First-principles data

Compound, Space group, Method, Electronic density of states near the Fermi level (within about 0.2 eV) [states/eV per atom]
Al4Pd2Cu, Cmmm, optB88-vdW, 0.279